Relaxed structures from a DFT study of an As vacancy near the interface of Al2O3 on Ga-terminated GaAs(001)

They can include metastable forms and reference structures, such as a clean host or a free molecule. Learned potentials proposed many of the starting structures, and made any amorphous part.

A periodic cell (Al56As47Ga56H2O95, charge +3), relaxed in r2SCAN:
256
Lattice="11.3358 0 0 0 11.3358 0 -0.0466 0.1965 31.2178" pbc="T T T"
Ga 8.65 8.698 0.169
Ga 8.162 2.732 0.259
O 1.739 4.102 0.28
Ga 5.782 5.487 0.336
Ga 2.562 8.819 0.257
Ga 0.115 11.253 0.316
Ga 5.27 0.468 0.502
Ga 2.862 2.904 1
As 9.805 4.287 1.385
As 1.249 7.147 1.477
As 7.049 7.262 1.476
As 4.096 10.057 1.711
As 9.882 10.06 1.741
As 1.325 1.332 1.91
As 6.966 1.459 1.879
As 4.365 4.441 1.97
Ga 8.449 5.741 2.894
Ga 11.216 2.968 2.971
Ga 2.684 5.844 3.023
Ga 11.287 8.536 3.035
Ga 5.599 8.601 2.984
Ga 8.447 0.046 3.189
Ga 5.705 2.966 3.321
Ga 2.777 11.349 3.283
As 1.322 4.349 4.434
As 9.84 7.125 4.426
As 9.845 1.568 4.498
As 4.156 7.228 4.452
As 6.99 9.957 4.511
As 4.198 1.511 4.595
As 7.134 4.44 4.555
As 1.315 9.925 4.568
Ga 5.621 0.078 5.94
Ga 11.259 0.104 5.877
Ga 2.734 2.951 5.899
Ga 8.477 2.968 5.944
Ga 5.586 5.803 5.858
Ga 11.266 5.754 5.863
Ga 8.437 8.538 5.865
Ga 2.777 8.58 5.943
As 1.337 1.508 7.325
As 7.039 1.529 7.323
As 4.185 4.368 7.292
As 1.344 7.158 7.327
As 7.002 7.179 7.326
As 4.182 10.017 7.349
As 9.849 9.995 7.279
As 9.885 4.368 7.356
Ga 2.763 0.099 8.73
Ga 8.471 0.099 8.676
Ga 5.588 2.934 8.694
Ga 11.276 2.928 8.732
Ga 2.779 5.762 8.71
Ga 8.44 5.782 8.719
Ga 5.596 8.601 8.723
Ga 11.265 8.601 8.705
As 4.182 1.52 10.146
As 7.021 4.345 10.123
As 1.362 4.351 10.121
As 7.053 10.033 10.094
As 9.866 1.482 10.153
As 4.165 7.206 10.154
As 9.845 7.209 10.163
As 1.343 10.007 10.168
Ga 5.637 0.072 11.471
Ga 2.739 2.93 11.518
Ga 8.438 2.917 11.505
Ga 5.62 5.792 11.491
Ga 11.293 5.773 11.508
Ga 8.437 8.671 11.534
Ga 11.307 0.113 11.58
Ga 2.717 8.571 11.594
As 9.914 4.296 12.89
As 4.141 4.404 12.858
As 7.068 7.214 12.947
As 4.236 10.036 12.941
As 1.378 1.535 13.027
As 6.954 1.524 12.968
As 1.284 7.141 13.054
As 9.886 10.008 13.062
Ga 8.717 0.443 14.184
Ga 8.568 5.766 14.226
Ga 5.266 8.246 14.182
Ga 5.505 3.026 14.259
Ga 2.858 0.109 14.364
Ga 11.3 2.992 14.424
Ga 2.783 5.711 14.388
Ga -0.018 8.626 14.544
As 6.962 4.497 15.479
As 4.015 1.804 15.798
As 1.6 9.988 15.801
As 1.424 4.287 15.929
As 9.839 7.014 15.88
As 3.983 7.199 15.906
As 9.852 1.622 15.972
Ga 0.198 0.147 17.008
Ga 8.261 3.248 16.987
Ga 5.541 5.74 17.013
Ga 5.618 1.064 17.308
Ga 0.305 5.983 17.261
Ga 2.278 2.749 17.687
Ga 2.643 8.661 17.75
H 4.937 4.618 17.93
Ga 8.537 6.506 17.887
O 0.972 7.677 17.911
O 7.048 2.096 17.965
O 6.706 6.885 18.006
O 1.266 1.211 18.206
O 8.862 4.546 18.243
O 11.192 10.295 18.419
O 4.805 0.128 18.597
O 4.326 8.371 18.646
O 0.054 5.131 18.889
Al 11.113 8.59 18.87
O 2.821 3.887 19.05
O 9.594 7.572 19.065
O 2.38 9.985 19.239
Al 5.841 7.591 19.521
Al 1.112 11.262 19.585
Al 7.354 2.36 19.712
Al 10.069 4.086 19.66
Al 4.047 9.65 19.9
O 9.094 2.432 20.012
O 6.385 3.802 20.148
Al 5.103 0.78 20.164
Al 4.353 4.065 20.155
Al 1.401 4.814 20.167
O 4.914 6.014 20.232
O 6.832 0.772 20.326
O 0.31 3.226 20.34
O 1.919 6.66 20.337
O 6.068 9.343 20.296
O 7.33 6.931 20.452
O 0.012 8.667 20.647
Al 8.894 7.653 20.732
O 10.844 11.363 20.661
O 4.329 2.256 20.76
O 9.033 4.964 20.898
Al 7.201 5.229 20.894
O 1.825 0.895 21.002
O 8.746 9.379 21.044
Al 3.493 6.674 21.12
Al 9.7 1.253 21.195
O 3.927 8.41 21.234
Al 7.307 10.472 21.152
O 4.202 11.006 21.171
O 3.055 4.682 21.33
Al 0.604 7.138 21.457
Al 0.876 2.242 21.649
O 0.272 5.357 21.619
Al 10.382 9.911 21.583
Al 3.322 1.219 21.898
O 8.563 0.308 22.099
O 9.872 7.16 22.168
Al 5.032 9.257 22.399
O 10.701 1.918 22.517
Al 9.995 5.269 22.454
O 6.752 5.226 22.588
O 2.171 2.717 22.81
O 6.447 10.383 22.755
O 3.557 6.561 22.98
Al 2.99 4.47 23.097
O 1.06 7.686 23.076
O 6.074 7.868 23.088
O 6.66 2.119 23.253
O 9.005 3.857 23.315
O 10.787 9.773 23.285
Al 5.384 6.176 23.415
O 3.991 0.821 23.483
Al 7.218 3.792 23.558
Al 7.668 0.295 23.697
O 4.637 4.377 23.672
O 3.735 9.386 23.679
Al 10.67 7.581 23.881
Al 2.639 7.912 23.89
Al 9.825 2.436 23.977
O 10.678 5.787 24.062
Al 7.211 8.724 24.199
O 1.49 0.687 24.286
Al 5.354 1.581 24.299
O 8.286 10.115 24.462
Al 0.38 10.668 24.496
Al 3.077 10.89 24.515
Al 1.534 2.551 24.649
O 2.014 4.414 24.587
O 8.766 7.744 24.744
O 8.762 1.34 24.789
O 11.144 3.046 24.943
O 1.762 9.682 25.056
O 6.449 0.435 25.182
O 6.829 4.22 25.192
O 5.305 6.282 25.152
Al 10.859 4.756 25.438
O 4.71 2.619 25.542
Al 5.029 4.431 25.487
O 2.298 7.164 25.534
Al 9.486 9.375 25.537
O 11.018 8.195 25.574
O 6.15 8.926 25.674
O 10.594 10.779 25.838
O 4.002 11.39 25.969
Al 2.227 5.433 26.07
O 9.383 5.124 26.343
Al 1.32 8.465 26.292
Al 7.804 1.12 26.405
O 2.032 2.291 26.397
Al 5.855 7.319 26.429
Al 5.659 10.505 26.406
Al 3.715 1.728 26.638
Al 8.946 7.071 26.556
O 3.735 4.826 26.673
Al 7.617 4.546 26.762
O 0.61 5.188 26.77
O 7.333 6.486 26.899
O 7.934 2.751 27.012
O 8.86 8.897 27.111
O 4.585 7.214 27.623
Al 10.547 11.089 27.573
O 6.7 11.475 27.601
O 9.083 0.68 27.802
Al 0.863 2.293 27.805
O 6.014 4.492 27.789
O 2.088 9.011 27.798
O 4.826 9.819 27.873
O 0.71 0.547 28.037
O 10.666 3.148 27.999
O 9.963 6.909 28.015
Al 10.394 5.156 28.122
O 4.348 1.66 28.253
Al 4.467 5.516 28.29
Al 9.007 2.618 28.421
Al 3.739 8.521 28.435
O 11.009 9.685 28.506
O 8.584 4.49 28.712
Al 9.654 8.544 28.788
Al 4.796 11.286 28.813
Al 1.417 10.347 28.946
O 2.961 5.413 29.097
O 1.856 2.834 29.152
Al 7.68 11.442 29.225
Al 6.912 4.825 29.29
O 3.009 11.282 29.333
Al 3.13 1.714 29.568
O 0.063 5.315 29.615
O 5.635 5.985 29.739
O 8.424 9.834 29.716
Al 1.688 4.573 29.821
O 8.272 1.835 29.876
O 3.534 8.482 30.114
O 6.005 11.433 30.094
H 10.765 0.952 30.393
O 9.774 7.722 30.486
O 1.152 10.126 30.723
O 6.903 4.216 30.934
O 3.947 1.973 31.081
Ga 10.839 6.259 31.156

A periodic cell (Al56As47Ga56H2O95, charge -1), relaxed in r2SCAN:
256
Lattice="11.3358 0 0 0 11.3358 0 -0.0466 0.1965 31.2178" pbc="T T T"
Ga 8.649 8.698 0.168
Ga 8.159 2.738 0.279
O 1.721 4.081 0.252
Ga 5.788 5.492 0.344
Ga 2.567 8.83 0.251
Ga 0.112 11.258 0.327
Ga 5.26 0.475 0.493
Ga 2.849 2.902 0.993
As 9.797 4.298 1.395
As 1.245 7.161 1.484
As 7.042 7.269 1.489
As 4.085 10.069 1.714
As 9.866 10.065 1.747
As 1.314 1.339 1.921
As 6.942 1.464 1.887
As 4.345 4.445 1.967
Ga 8.432 5.743 2.935
Ga 11.194 2.967 3.01
Ga 5.582 8.61 3.015
Ga 2.668 5.848 3.059
Ga 11.266 8.538 3.068
Ga 8.413 0.042 3.219
Ga 2.753 11.351 3.312
Ga 5.669 2.968 3.351
As 9.805 1.572 4.514
As 1.292 4.357 4.462
As 9.813 7.13 4.457
As 4.13 7.242 4.472
As 6.953 9.96 4.548
As 4.161 1.516 4.627
As 7.098 4.443 4.581
As 1.284 9.933 4.595
Ga 11.204 0.103 5.929
Ga 5.551 5.816 5.914
Ga 11.227 5.752 5.929
Ga 8.395 8.535 5.932
Ga 5.568 0.08 6.011
Ga 2.689 2.951 5.963
Ga 8.433 2.961 5.997
Ga 2.744 8.586 5.997
As 4.14 4.384 7.324
As 9.791 10.005 7.324
As 1.264 1.515 7.363
As 6.994 1.526 7.368
As 9.831 4.364 7.402
As 1.304 7.169 7.363
As 6.956 7.18 7.386
As 4.119 10.026 7.414
Ga 2.651 0.095 8.821
Ga 8.395 0.082 8.779
Ga 11.195 2.913 8.828
Ga 5.543 2.951 8.758
Ga 2.732 5.774 8.782
Ga 8.379 5.758 8.82
Ga 5.558 8.624 8.821
Ga 11.219 8.612 8.775
As 4.092 1.55 10.142
As 9.782 1.468 10.24
As 6.971 4.309 10.217
As 1.295 4.361 10.164
As 4.108 7.22 10.204
As 9.799 7.218 10.192
As 6.989 10.041 10.205
As 1.214 10.031 10.267
Ga 5.508 0.143 11.546
Ga 2.662 2.93 11.583
Ga 5.579 5.815 11.573
Ga 11.216 5.772 11.584
Ga 8.333 2.829 11.688
Ga 2.667 8.616 11.667
Ga 8.441 8.66 11.663
Ga 11.109 0.074 11.795
As 4.074 4.421 12.884
As 9.856 4.281 12.956
As 6.991 7.23 12.972
As 4.166 10.043 12.961
As 6.837 1.446 13.109
As 1.296 1.543 13.072
As 1.211 7.187 13.08
As 9.591 10.101 13.305
Ga 8.466 5.772 14.248
Ga 5.372 3.001 14.326
Ga 2.849 0.172 14.399
Ga 2.772 5.797 14.394
Ga 5.893 8.959 14.424
Ga 11.223 2.962 14.537
Ga 11.194 8.697 14.532
Ga 7.466 11.056 14.894
As 6.926 4.441 15.537
As 4.262 7.302 15.604
As 1.542 10.013 15.795
As 9.728 1.556 15.862
As 4.102 1.67 15.939
As 1.453 4.318 15.916
As 9.793 7.019 15.884
Ga 6.19 0.643 16.882
Ga 0.078 0.206 16.968
Ga 8.309 3.197 17.021
Ga 5.571 5.834 16.981
Ga 0.266 5.974 17.213
Ga 2.856 8.333 17.264
Ga 2.358 2.655 17.556
O 6.72 7.055 17.935
O 1.139 7.595 17.864
O 7.067 2.088 17.975
Ga 8.566 6.588 17.954
H 4.844 4.907 18.051
O 1.252 1.209 18.19
O 5.2 11.106 18.155
O 8.776 4.598 18.294
O 11.045 10.364 18.404
O 4.195 8.342 18.709
O -0.01 5.072 18.849
Al 0.101 8.688 18.85
O 9.826 7.623 19
O 2.762 3.726 19.102
O 1.93 9.863 19.428
Al 5.982 7.697 19.498
Al 0.968 11.353 19.539
Al 9.953 4.072 19.647
Al 5.224 0.315 19.735
Al 7.276 2.272 19.703
Al 4.364 3.631 20.049
Al 1.31 4.688 20.018
Al 3.458 9.316 19.967
O 9.017 2.408 20.066
O 6.28 3.733 20.171
O 7.603 6.938 20.245
O 6.857 0.601 20.297
O 0.247 3.149 20.344
O 4.416 1.855 20.381
O 5.294 6.253 20.392
O 2.044 6.414 20.351
O 6.18 9.204 20.543
Al 9.122 7.672 20.643
O 0.072 8.56 20.687
O 10.848 11.376 20.715
Al 7.035 5.332 20.799
O 8.996 4.917 20.934
O 4.174 10.738 20.886
O 1.84 0.898 21.011
Al 3.668 6.443 21.077
O 8.862 9.374 21.088
Al 9.699 1.274 21.226
Al 7.415 10.434 21.223
O 3.536 4.55 21.329
O 3.762 8.247 21.321
Al 0.725 7.026 21.434
Al 3.483 0.916 21.588
O 0.293 5.288 21.599
Al 10.503 9.867 21.574
Al 0.911 2.246 21.68
O 8.562 0.337 22.146
O 9.917 7.131 22.179
Al 5.123 9.146 22.203
Al 9.986 5.258 22.42
O 10.724 1.901 22.563
O 6.795 5.241 22.564
O 2.099 2.88 22.822
O 6.508 10.298 22.83
O 3.603 6.415 22.985
O 1.133 7.639 23.05
Al 3.112 4.445 23.079
O 6.087 7.824 23.089
O 6.697 2.123 23.239
O 4.046 0.796 23.274
O 10.85 9.773 23.294
O 9.029 3.869 23.363
Al 5.45 6.135 23.413
Al 7.236 3.811 23.53
O 3.791 9.378 23.575
Al 7.698 0.351 23.723
O 4.743 4.306 23.721
Al 10.726 7.571 23.835
Al 2.745 7.86 23.771
Al 9.86 2.464 23.999
O 10.716 5.784 24.05
Al 7.191 8.84 24.114
O 1.553 0.732 24.236
Al 5.337 1.603 24.215
Al 3.123 10.885 24.383
O 8.318 10.181 24.506
Al 0.436 10.722 24.471
Al 1.571 2.618 24.603
O 2.122 4.45 24.61
O 8.8 7.797 24.724
O 8.787 1.386 24.831
O 11.184 3.074 24.969
O 1.814 9.737 25.01
O 6.45 0.485 25.166
O 6.876 4.213 25.198
O 5.33 6.266 25.156
Al 10.905 4.786 25.433
O 4.712 2.598 25.516
Al 5.071 4.415 25.51
O 2.39 7.199 25.484
O 11.076 8.194 25.544
Al 9.539 9.39 25.489
O 6.164 8.957 25.643
O 10.654 10.797 25.825
O 4.022 11.399 25.854
Al 2.291 5.474 26.05
Al 1.391 8.495 26.202
Al 7.81 1.155 26.402
O 2.042 2.293 26.372
O 9.428 5.141 26.353
Al 5.889 7.343 26.388
Al 5.669 10.536 26.352
Al 8.983 7.118 26.518
Al 3.707 1.7 26.586
O 3.778 4.842 26.706
Al 7.658 4.574 26.752
O 0.664 5.231 26.762
O 7.373 6.519 26.876
O 7.948 2.775 27.046
O 8.922 8.942 27.091
O 4.63 7.248 27.614
Al 10.558 11.093 27.556
O 6.705 11.493 27.587
O 9.096 0.689 27.804
Al 0.879 2.311 27.768
O 6.058 4.526 27.791
O 2.094 9.033 27.752
O 4.815 9.86 27.82
O 0.715 0.568 28.031
O 10.688 3.169 27.997
O 9.977 6.938 28
Al 10.419 5.19 28.108
O 4.35 1.658 28.203
Al 4.509 5.551 28.293
Al 9.033 2.64 28.436
Al 3.744 8.552 28.392
O 11.021 9.716 28.53
O 8.624 4.519 28.733
Al 9.672 8.565 28.777
Al 4.818 11.306 28.784
Al 1.426 10.36 28.935
O 1.88 2.863 29.109
O 3.023 5.434 29.141
Al 7.698 11.456 29.209
Al 6.95 4.852 29.295
O 3.021 11.299 29.306
Al 3.14 1.73 29.531
O 0.095 5.353 29.597
O 5.682 6.022 29.741
O 8.422 9.841 29.705
Al 1.713 4.593 29.802
O 8.286 1.846 29.88
O 3.515 8.522 30.071
O 6.011 11.449 30.077
H 10.764 0.953 30.396
O 9.777 7.731 30.475
O 1.168 10.152 30.718
O 6.898 4.213 30.925
O 3.943 1.985 31.051
Ga 10.849 6.265 31.159

A periodic cell (Al56As47Ga56H2O95, net moment 1 μB), relaxed in r2SCAN:
256
Lattice="11.3358 0 0 0 11.3358 0 -0.0466 0.1965 31.2178" pbc="T T T"
Ga 8.654 8.707 0.173
Ga 8.161 2.748 0.282
O 1.727 4.097 0.258
Ga 5.789 5.511 0.344
Ga 2.573 8.839 0.251
Ga 0.119 11.271 0.323
Ga 5.263 0.487 0.492
Ga 2.859 2.914 0.986
As 9.801 4.311 1.399
As 1.248 7.175 1.485
As 7.045 7.287 1.494
As 4.088 10.084 1.716
As 9.871 10.084 1.746
As 1.321 1.356 1.918
As 6.943 1.48 1.89
As 4.348 4.463 1.965
Ga 8.439 5.764 2.928
Ga 11.205 2.989 3.001
Ga 5.589 8.632 3.012
Ga 2.673 5.866 3.051
Ga 11.274 8.561 3.059
Ga 8.424 0.066 3.213
Ga 2.761 0.037 3.306
Ga 5.678 2.992 3.344
As 9.817 1.597 4.513
As 1.297 4.382 4.461
As 9.819 7.158 4.452
As 4.134 7.263 4.469
As 6.961 9.99 4.544
As 4.168 1.543 4.621
As 7.105 4.468 4.577
As 1.291 9.957 4.591
Ga 11.222 0.134 5.919
Ga 2.7 2.981 5.948
Ga 5.56 5.844 5.902
Ga 11.233 5.784 5.915
Ga 8.409 8.571 5.916
Ga 5.577 0.111 5.998
Ga 8.444 2.991 5.984
Ga 2.752 8.612 5.986
As 4.147 4.414 7.319
As 9.807 10.038 7.319
As 1.286 1.545 7.36
As 7.003 1.561 7.361
As 9.837 4.4 7.394
As 1.308 7.2 7.359
As 6.963 7.223 7.368
As 4.127 10.056 7.402
Ga 5.551 2.984 8.742
Ga 2.678 0.128 8.812
Ga 8.414 0.123 8.757
Ga 11.214 2.954 8.798
Ga 2.738 5.808 8.764
Ga 8.383 5.809 8.788
Ga 5.569 8.662 8.799
Ga 11.233 8.65 8.765
As 9.795 1.524 10.216
As 4.135 1.563 10.151
As 1.312 4.389 10.152
As 6.964 4.381 10.188
As 4.115 7.263 10.189
As 9.8 7.258 10.183
As 7.007 10.078 10.188
As 1.235 10.068 10.268
Ga 11.234 5.82 11.546
Ga 5.583 0.18 11.564
Ga 2.686 2.948 11.551
Ga 8.347 2.921 11.614
Ga 5.553 5.853 11.564
Ga 8.426 8.693 11.641
Ga 2.7 8.654 11.658
Ga 11.123 0.131 11.754
As 9.856 4.348 12.918
As 4.062 4.441 12.882
As 1.322 1.569 13.048
As 6.982 7.269 12.978
As 4.195 10.11 12.976
As 6.899 1.576 13.078
As 1.23 7.22 13.053
As 9.612 10.131 13.26
Ga 8.429 5.775 14.232
Ga 5.402 3.079 14.336
Ga 2.873 0.231 14.415
Ga 11.225 2.999 14.442
Ga 2.677 5.729 14.385
Ga 5.66 8.778 14.453
Ga 11.242 8.751 14.487
Ga 7.95 0.144 14.856
As 6.978 4.448 15.596
As 4.16 7.174 15.639
As 9.822 1.554 15.817
As 9.872 7.037 15.777
As 1.595 10.014 15.777
As 4.147 1.713 15.933
As 1.353 4.317 15.949
Ga 6.191 0.553 16.815
Ga 0.144 0.19 16.95
Ga 8.34 3.071 17.012
Ga 5.639 5.877 17.011
Ga 0.206 5.993 17.319
Ga 2.827 8.308 17.274
Ga 2.375 2.678 17.559
Ga 8.504 7.386 17.658
O 7.098 1.933 17.93
O 6.683 7.312 17.904
O 1.087 7.638 17.868
H 4.962 5 18.123
O 5.232 11.04 18.108
O 1.271 1.22 18.17
O 8.918 4.208 18.273
O 11.016 10.447 18.397
O 4.085 8.362 18.699
O 9.741 7.875 18.933
Al 0.17 8.802 18.898
O -0.022 5.156 18.952
O 2.793 3.759 19.064
O 1.813 9.843 19.467
Al 5.993 7.695 19.58
Al 0.927 11.404 19.565
Al 5.218 0.287 19.687
Al 7.312 2.229 19.665
Al 9.975 3.974 19.652
Al 3.375 9.308 19.983
O 9.016 2.319 20.145
Al 4.379 3.629 20.054
O 6.3 3.707 20.122
Al 1.327 4.696 20.063
O 6.836 0.57 20.297
O 4.409 1.847 20.339
O 0.27 3.127 20.314
O 7.59 6.923 20.253
O 5.259 6.242 20.377
O 2.008 6.434 20.377
Al 9.118 7.666 20.624
O 6.151 9.204 20.57
O 0.006 8.515 20.7
Al 7.108 5.278 20.78
O 4.112 10.746 20.805
O 10.835 11.325 20.763
O 9.011 4.873 20.917
O 1.822 0.919 20.995
Al 3.639 6.445 21.08
O 8.82 9.339 21.152
Al 9.682 1.21 21.293
O 3.48 4.535 21.308
O 3.749 8.247 21.319
Al 7.385 10.426 21.259
Al 0.668 6.983 21.475
Al 3.476 0.915 21.555
Al 10.466 9.824 21.621
Al 0.896 2.256 21.697
O 0.328 5.215 21.665
O 9.937 7.073 22.147
O 8.538 0.288 22.192
Al 5.107 9.111 22.233
Al 9.984 5.208 22.428
O 6.793 5.202 22.538
O 10.722 1.885 22.583
O 2.092 2.865 22.835
O 6.47 10.277 22.857
O 3.583 6.404 22.977
Al 3.084 4.442 23.077
O 1.105 7.62 23.071
O 6.086 7.794 23.085
O 4.03 0.764 23.242
O 6.678 2.09 23.244
O 10.822 9.736 23.335
O 9.014 3.838 23.363
Al 5.446 6.106 23.393
Al 7.22 3.778 23.524
O 3.771 9.351 23.577
O 4.73 4.296 23.686
Al 7.676 0.338 23.759
Al 2.72 7.837 23.792
Al 10.696 7.546 23.863
Al 9.851 2.448 24.023
O 10.686 5.761 24.063
Al 7.181 8.822 24.118
O 1.542 0.71 24.24
Al 5.31 1.567 24.208
Al 3.107 10.865 24.377
O 8.294 10.166 24.533
Al 0.426 10.701 24.492
Al 1.565 2.605 24.617
O 2.117 4.438 24.621
O 8.807 7.784 24.711
O 8.774 1.373 24.851
O 11.177 3.062 24.981
O 1.803 9.711 25.018
O 5.312 6.245 25.137
O 6.433 0.477 25.184
O 6.85 4.185 25.192
O 4.667 2.584 25.482
Al 5.042 4.397 25.48
Al 10.896 4.772 25.452
O 2.38 7.179 25.5
Al 9.53 9.379 25.499
O 11.063 8.169 25.572
O 6.145 8.937 25.638
O 10.643 10.785 25.839
O 4.014 11.386 25.839
Al 2.286 5.455 26.069
Al 1.379 8.475 26.221
Al 7.796 1.149 26.424
O 2.029 2.278 26.381
O 9.415 5.124 26.367
Al 5.87 7.321 26.373
Al 5.66 10.517 26.355
Al 8.977 7.102 26.525
Al 3.694 1.684 26.581
Al 7.634 4.563 26.743
O 3.782 4.822 26.707
O 0.658 5.217 26.776
O 7.36 6.502 26.851
O 7.94 2.772 27.06
O 8.906 8.922 27.095
O 4.623 7.234 27.609
Al 10.55 11.088 27.571
O 6.692 11.48 27.599
O 9.084 0.681 27.819
Al 0.872 2.303 27.782
O 6.065 4.518 27.813
O 2.09 9.021 27.764
O 4.805 9.851 27.82
O 0.709 0.56 28.043
O 10.682 3.16 28.01
O 9.957 6.923 28.016
Al 10.404 5.178 28.128
O 4.349 1.65 28.193
Al 4.517 5.539 28.294
Al 3.742 8.539 28.398
Al 9.027 2.641 28.451
O 11.015 9.706 28.536
O 8.634 4.511 28.766
Al 9.664 8.555 28.782
Al 4.824 11.3 28.782
Al 1.425 10.356 28.938
O 1.879 2.859 29.117
O 3.028 5.426 29.139
Al 7.696 11.453 29.219
Al 6.959 4.857 29.309
O 3.024 11.296 29.31
Al 3.146 1.728 29.527
O 0.097 5.353 29.605
O 5.69 6.034 29.744
O 8.419 9.838 29.712
Al 1.716 4.593 29.803
O 8.283 1.845 29.895
O 3.524 8.517 30.08
O 6.009 11.448 30.084
H 10.771 0.968 30.397
O 9.779 7.734 30.486
O 1.17 10.157 30.722
O 6.899 4.227 30.943
O 3.949 1.995 31.047
Ga 10.854 6.271 31.161
